Calculated properties

Within Kwant, on bands from HSE06 with spin-orbit coupling, InAlAs2 [R3m] (donors: 5, acceptors: 5, bias: 0.3) is found to have a tunneling current density at 0.3 V reverse bias of 5.3 log₁₀ of A/cm², a zero-bias tunnelling resistance-area product R_0A of -5.4 log₁₀ of Ω cm² and a forward-bias peak tunneling current of 4 log₁₀ of A/cm².